{"formula": "clean NiSi(010) (Pnma setting, b the shortest axis)", "case": "Si atom (bonded to 3 C and N) of intact adsorbed SiMe3(NMe2), surface coverage 0.89 nm⁻²", "xc": "RPBE ΔSCF on r²SCAN+rVV10 geometries", "remark": "its lab check passed, but had no case like this; the thin slab distorts; the surface is metastable, as it has a lower form; the hole is probably overscreened in this small cell", "Si 2p3/2 core-level binding energy (CLBE, Fermi-level reference, aligned to one measured peak) [eV]": 101.71, "Si 2p3/2 chemical shift referenced to the substrate's own Si 2p3/2 line [eV]": 2.04}
{"formula": "(2×1)-reconstructed Si0.5Ge0.5(100) with each dimer atom capped by a single H", "case": "C atom (in C5H9O2; bonded to 3 H and C; one of 2 alike) of reacted acetylacetone (enol) (turned into C5H9O2 (with H from the slab, on Si)), surface coverage 0.82 nm⁻²", "xc": "HSE06 ΔSCF on r²SCAN+rVV10 geometries", "remark": "one random arrangement of the alloy; other products may be lower", "C 1s XPS binding energy referred to the vacuum level of the surface before adsorption and calibrated to a single measured peak [eV]": 289.23}
{"formula": "β-Si3N4", "sg": "#176", "case": "Ge_{Si}–Vac_{N} center, charge -2, spin 1/2, on the N site with 3 Si at a mean 1.74 Å, about Cs symmetry, nucleus: Si with 3 N at 1.75 to 1.80 Å and 1 Ge at 2.43 Å, 2.43 Å from the atom with the most spin, mean of 2 alike", "xc": "DD-PBE0 on HSE06 geometries", "net unpaired spin inside the atomic Voronoi polyhedron [electrons]": 0.118}
{"formula": "clean (0001) surface of ruthenium", "case": "reaction [C2H3O2]* + Ru(C6H6)(chd) → [C2H3O2]Ru(C6H6)* + chd (Ru(C6H6)(chd) = (benzene)(1,3-cyclohexadiene)ruthenium) at a full inhibitor layer of acetic acid (bound by AcOH → C2H3O2* + ½ H2; 7.6 per nm²), less one molecule per cell,, surface cell area 1.57 nm²", "xc": "rev-vdW-DF2//r²SCAN+rVV10", "remark": "not checked against measurements; from a constrained structure, not a true saddle", "apparent activation energy relative to the separated reactants [eV]": 2.55, "ETS − EIS, with the adsorbed state as initial state (IS) [eV]": 3.00}
{"formula": "gas-phase ion-pair formation e⁻ + EtNH2 → NHEt⁺ (rearranged) + H⁻ + e⁻", "case": "parent molecule: ethylamine", "xc": "CCSD(T)//ωB97X-D3(BJ)", "remark": "not checked against measurements", "minimum energy thermochemically required for the reaction at 0 K [eV]": 8.84}
{"formula": "the gas-phase reaction InH2(iPr) → InH3 + propene", "xc": "ωB97M-V//PBE0-D3(BJ)", "remark": "not checked against measurements", "ΔH(298 K) of reaction [kJ mol⁻¹]": 78.0, "ΔGr at 298 K and 1 bar [kJ mol⁻¹]": 37, "ΔGr at 500 K and 1 bar [kJ mol⁻¹]": 9, "ΔGr at 700 K and 1 bar [kJ mol⁻¹]": -19}
{"formula": "silicon (001) (clean, 2x1 reconstruction)", "case": "band of the wag of AsH2 bonded to Si (one mode per cell) at the reacting site after the step AsH3(g) → AsH2* + H* (at the two atoms of one dimer (bare Si and bare Si)), 2.4 nm² surface cell", "xc": "rev-vdW-DF2", "remark": "the product may have lower forms", "ν̃_harm [cm-1]": 578}
{"formula": "TiSi", "sg": "Pnma", "case": "randomly placed Si atoms on Ti sites, 12.0 per 100 lattice sites, or 24% of the Ti sites", "xc": "r²SCAN on PBEsol geometries", "remark": "the lattice partly rebuilt itself on relaxing", "estimated relative weight of Ti states in the Fermi-level PDOS [%]": 84, "estimated relative weight of Si states in the Fermi-level PDOS [%]": 16}
{"formula": "gas-phase abstraction Cu(acac)2 + OH → Cu(CH3C(O)CHC(CH2)O)(acac) + H2O", "case": "acac: acetylacetonate", "xc": "ωB97M-V//ωB97X-D3(BJ)", "remark": "this method missed its lab check on activation energies", "activation enthalpy at 298 K relative to the separated reactants on the triplet surface [kJ mol⁻¹]": -6.3}
{"formula": "wurtzite ZnO with Mg on 33.3% of the cation sites", "case": "stress-free, one quasi-random Zn32Mg16O48 cell, single domain", "xc": "r²SCAN+rVV10", "e33^clamped-ion [C/m2]": -0.49, "e33 − e33^(0), with e33^(0) the clamped-ion term [C/m2]": 1.94, "clamped-ion elastic stiffness C33 [GPa]": 294}
{"formula": "HF on clean Ni(111)", "case": "coverage 1.20 × 10¹⁴ cm⁻², molecular state", "xc": "r²SCAN+rVV10", "remark": "this method missed its lab check", "adsorption energy (negative if bound) [eV]": -0.26}
{"formula": "amorphous In-Ga-Zn oxide (In:Ga:Zn = 2:1:2)", "case": "Ga atom (bonded to 4 O; 3.31 Å from the defect) at interstitial H (charge -1; as a hydroxyl; nearest metals Zn at 2.6 Å, In at 2.7 Å, In at 2.7 Å, In at 2.8 Å and Zn at 3.0 Å)", "xc": "LAK on r²SCAN geometries", "remark": "such values missed their lab check; a learned potential made the glass; metals trap two of the electrons, and in HSE06 such forms are almost never as stable as charge +1; includes a lasting rearrangement of the glass", "⁷¹Ga quadrupole coupling C_Q (eQV_zz/h) [MHz]": -16.8}
{"formula": "bare α-Al2O3(0001)", "case": "surface Al atom (bonded to 3 O, and to F of the adsorbate; 0.3 Å above the adsorbate-free surface's top heavy atom) beside intact adsorbed ClF3, coverage 0.73 per nm²", "xc": "PBEsol ΔSCF on r²SCAN+rVV10 geometries", "remark": "its lab check passed, but had no case like this; at best metastable, as a reacted form is lower", "Al 2p3/2 chemical shift referenced to the substrate's own Al 2p3/2 line [eV]": 0.11}
{"formula": "a random fcc Ag0.917Mg0.083 alloy", "xc": "r2SCAN", "average net atomic charge of Ag from Bader analysis [e]": -0.14, "average net atomic charge of Mg from Bader analysis [e]": 1.56}
{"formula": "cubic BAs", "case": "Se_{As}, charge state +1, free-carrier scattering neglected, defect concentration 1 × 10²⁰ cm⁻³", "xc": "HSE06 (partly with r²SCAN force constants) + T-matrix and Boltzmann transport", "remark": "the same calculation in r2SCAN missed its lab check on dopants that give free carriers", "lattice thermal conductivity suppression (1 − κL/κL,0) at 300 K [%]": 48, "additional thermal resistivity at 300 K [m K/kW]": 0.57}
{"formula": "the aqueous cleavage of the In-Sb bond of In(OH)2(H2O)-SbH2 (a cluster model of InSb) by OH⁻", "case": "3 further explicit waters, etchant at 1 mol/L, hydrolysis", "xc": "ωB97M-V/SMD//B3LYP-D4", "remark": "this method missed its lab check; the metal has fewer neighbors than in many solids, so may react far more easily than its film; the metal may hold too few waters; ωB97M-V's barriers on metals are below measured ones", "electronic part (gas phase) of the Gibbs activation barrier at 25 °C [kJ mol⁻¹]": 114.6, "continuum solvation term of the activation Gibbs energy ΔG‡ at 25 °C [kJ mol⁻¹]": 31.0, "zero-point component ΔE_ZPE of the Gibbs activation energy at 25 °C [kJ mol⁻¹]": -19.4, "finite-temperature enthalpy correction to the Gibbs free energy barrier (without ZPVE) at 25 °C [kJ mol⁻¹]": 0.7, "entropy correction (-TΔS) to the Gibbs activation energy at 25 °C [kJ mol⁻¹]": -2.8}
{"formula": "amorphous InGaZnO4 (cooled at 270 K/ps)", "case": "Ga atom (bonded to 4 O; 2.19 Å from the defect) at interstitial H (charge -1; as a hydroxyl; nearest metals Ga at 2.2 Å, In at 2.6 Å, In at 2.6 Å, Zn at 2.9 Å and In at 3.4 Å)", "xc": "r2SCAN", "remark": "not checked against measurements; a learned potential made the glass; it may ionize in a larger cell; metals trap two of the electrons, and in HSE06 such forms are almost never as stable as charge +1; without the cell's charged background, about 0.2 eV higher per unit of positive charge; with the core hole its sign may differ", "initial-state gallium 1s core-electron binding energy minus its mean value in the film without defects [eV]": -0.21, "initial-state gallium 1s core-electron binding energy minus that of the same atom without the defect [eV]": -0.17}
{"formula": "fluorinated β-Ga2O3(010) with 11.6×10¹⁴ F/cm²", "case": "ligand transfer F* + BCl3 → Cl* + BFCl2, which hands Cl to a top Ga atom (originally bonded to 3 F and 2 O; already with 1 Cl in place of as many F), 1.37 nm² supercell", "xc": "RPBE//r²SCAN+rVV10", "remark": "not checked against measurements; the surface is metastable, as it has a lower form", "adsorption energy of the unreacted molecule (negative = exothermic) [eV]": 0.05}
{"formula": "p(2×1)-O/Mo(110) (0.5 ML, threefold hollow)", "case": "Si atom (in C2H8NSi; bonded to 2 H and N, and to O of the surface) of reacted SiH3(NMe2) (split into C2H8NSi (on Mo and O) and H (on Mo)), surface coverage 0.89 nm⁻²", "xc": "r²SCAN+rVV10", "remark": "other products may be lower", "bond length d(Si-H) [angstrom]": 1.48, "bond length d(Si-N) [angstrom]": 1.76, "interatomic distance of the Si-O bond (adsorbate to substrate) [angstrom]": 1.65, "vertical offset Δz from the highest non-H atom of the pre-adsorption surface [angstrom]": 1.8}
{"formula": "ZnTe", "sg": "F-43m", "case": "interstitial F", "xc": "HSE06", "remark": "a lower state may be missing; spin-orbit coupling matters here, and is left out; this method missed its lab check", "(+1/−1) CTL above the VBM [eV]": 0.31, "(+1/−1) CTL below the CBM [eV]": 2.02}
{"formula": "aniline adsorbed on Co(0001), with a full layer of H in fcc hollows", "case": "coverage 1.19 per nm², intact", "xc": "r²SCAN+rVV10", "net atoms-in-molecules (Bader) charge on the adsorbate [e]": 0.06, "ΔΦ [eV]": -0.03, "absolute Hirshfeld spin moment of the adsorbate [μB]": 0.01}
{"formula": "a-SiO2 surface at a coverage of 4.1 OH/nm²", "case": "loss peak (mostly the antisymmetric deformation of CH3 bonded to N; the higher in wavenumber of 2 such) in the infrared difference spectrum (after less before, reacting groups only, field normal to the surface, 20 cm-1 line width) of the step O-H* + O-Hf(C5H5)(NMe2)2* → (O)2Hf(C5H5)(NMe2)* + HNMe2 (earlier: HfCp(NMe2)3 binds at O-H and loses NMe2 as HNMe2), 1.5 nm² surface cell", "xc": "r²SCAN+rVV10", "remark": "such values missed their lab check in r2SCAN+rVV10; one small patch, and a learned potential made the glass; the product may have lower forms", "ν̃_harm [cm-1]": 1478}
{"formula": "hydroxylated wurtzite ZnO(0001) with a bridging OH density of 5.6 × 10¹⁴ cm⁻²", "case": "surface Zn atom (bonded to 3 O, and to O of the adsorbate; 1.4 Å below the adsorbate-free surface's top heavy atom) beside the adsorbed product of the step O-InMe2* + H2O → O-InMe(OH)* + CH4 (earlier: InMe3 binds at O-H and loses Me as CH4), surface coverage 0.92 nm⁻²", "xc": "HSE06 ΔSCF on r²SCAN+rVV10 geometries", "remark": "its lab check passed, but had no case like this; the slab has an unscreened polarization field; the slab's own field lowers the top's lines by roughly 0.2 eV against the substrate's; the product may have lower forms", "Zn 2p3/2 chemical shift referenced to the substrate's own Zn 2p3/2 line [eV]": -0.02}
{"formula": "monoclinic HfO2", "sg": "P21/c", "case": "N on O's site next to interstitial H, charge +2, on the O site with 3 Hf at 2.04 to 2.14 Å", "xc": "r2SCAN", "remark": "such values missed their lab check", "initial-state O 1s core-level shift (ΔBE) from pristine bulk for one atom in the shell 3.0 Å from the defect center, ranked 2nd of the shell's 3 site classes by decreasing value [eV]": 0.41, "oxygen 1s initial-state core-level shift (CLS) in binding energy with respect to the pristine crystal, for the one atom with the highest value among 3 inequivalent types 3.0 Å from the center of the defect [eV]": 0.55, "O 1s binding energy shift relative to defect-free bulk in the initial-state approximation (single atom 3.2 Å from the defect centre) [eV]": 0.50, "O 1s binding energy shift relative to defect-free bulk in the initial-state approximation (single atom 4.2 Å from the defect centre) [eV]": 0.61, "O 1s binding energy shift relative to defect-free bulk in the initial-state approximation (single atom 4.7 Å from the defect centre) [eV]": 0.60, "O 1s binding energy shift relative to defect-free bulk in the initial-state approximation (single atom 4.9 Å from the defect centre) [eV]": 0.53}
{"formula": "the aqueous cleavage of the Ti-O bond of Ti(OH)3-OSi(OH)3 (a cluster model of a silicate of Ti) by acid hydrolysis with H3O⁺", "case": "3 further explicit waters, etchant at 1 mol/L, hydrolysis", "xc": "ωB97M-V/SMD//B3LYP-D4", "remark": "this method missed its lab check; the change with temperature is unreliable; the metal has fewer neighbors than in many solids, so may react far more easily than its film; the metal may hold too few waters; ωB97M-V's barriers on metals are below measured ones; forms with a further bridge, which can be much lower, were left out", "Gibbs free energy barrier at 80 °C (largest rise from the reactants or any preceding minimum) [kJ mol⁻¹]": 44.9, "per-bond log10 TST rate (rate in s⁻¹) for 1 M etchant at T = 80 °C": 6.2, "Gibbs free energy barrier at 160 °C (largest rise from the reactants or any preceding minimum) [kJ mol⁻¹]": 62.9, "per-bond log10 TST rate (rate in s⁻¹) for 1 M etchant at T = 160 °C": 5.4}
{"formula": "Ge–Ru pair (neutral atoms, isolated)", "case": "lowest-energy state found, classical scattering from the repulsive branch, as a function of c.m. collision energy", "xc": "scalar-relativistic MP2", "remark": "not checked against measurements; far from CCSD(T), as second order isn't enough", "momentum-transport cross section for collisions at 100 eV [Å²]": 4.27}
{"formula": "interstitial H in non-crystalline In-Zn oxide of metal ratio In:Zn = 1:3", "case": "model 1 (153 atoms/cell), Fermi level at EC, reservoir ½H2", "xc": "HSE06 (relaxed in HSE06)", "remark": "a learned potential made the glass; not checked against measurements", "site-minimum formation energy, charge +1 [eV]": -1.18, "most-stable-site formation energy (charge -1, only hydridic H counted at -1) [eV]": 1.05}
{"formula": "anatase TiO2 supercell of 12 formula units with 2 Ti replaced by Dy and 1 O vacancy", "case": "lowest in energy of the arrangements tried, relaxed to σij = 0, P1 space group, ideal anatase frame with a ≤ b, one domain, fixed-strain response at 0 K", "xc": "LDA", "remark": "the same calculation in r2SCAN+rVV10 missed its lab check; the anatase cell is partly reconstructed", "effective dielectric constant along the b axis over a ±1 MV/cm field range": 27.6, "polarisation response to a 1 MV/cm field along b, in the less polarisable sense [μC cm⁻²]": 2.34, "energy-storage density W at E = 1 MV/cm (E ∥ b, stiffer polarity) [J/cm³]": 1.16, "field-induced polarization at 1 MV/cm along b in the softer sense [μC cm⁻²]": 2.36, "energy storage density at 1 MV/cm along b, in the softer direction [J/cm³]": 1.18}
{"formula": "O-site vacancy in amorphous quaternary In–Ga–Zn–O, In:Ga:Zn = 4:2:3", "case": "sample #1, 168 atoms", "xc": "HSE06", "remark": "a learned potential made the glass; not checked against measurements; the RPA puts such levels lower in energy; corrected for the glass's own relaxation", "+2/0 transition level depth below the conduction band edge, from the global-minimum site of each charge state [eV]": -0.40}
{"formula": "cyclo[CH2CH2CH2CH2CH2CH2] on Si-terminated C54 TiSi2(111)", "xc": "rev-vdW-DF2", "remark": "this method missed its lab check", "adsorption energy E_ads (negative = bound) [eV]": -0.43, "formation energy relative to CH4(g) and H2(g) [eV]": 3.38}
{"formula": "organosilicate glass (SiCOH) with CH3/Si = 2/3 (Si27C18O45H54 model)", "case": "reaction Si-CH3 + H2 → Si-H + CH4 of one molecule with one Si-CH3 bond, for one representative 1.84 Å Si–C bond, attacked Si coordinated by 3 O and 1 C, leaving C by 3 H and 1 Si, at 110°, 110° and 111° to the breaking bond", "xc": "r²SCAN+rVV10", "remark": "not checked against measurements; the glass is a bond-switching model", "E(pre-reaction complex) − E(empty glass) − E(free molecule) [eV]": -0.11}
{"formula": "reaction dmap* → CH3CHCH2N(CH3)CH3* + O* on Al-terminated θ-CuAl2(001)", "case": "dmap: 1-dimethylamino-2-propoxide", "xc": "harmonic transition-state theory on r²SCAN+rVV10//rev-vdW-DF2", "remark": "the same calculation in rev-vdW-DF2 missed its lab check on barriers; a structure isn't fully relaxed", "log10 k_fwd (s⁻¹) at 200 °C": 2.4, "log10 k_fwd (s⁻¹) at 300 °C": 4.3, "log10 k_fwd (s⁻¹) at 400 °C": 5.8, "log10 of the backward rate constant in site⁻¹ s⁻¹ at 300 °C and unit coverages": -6.7}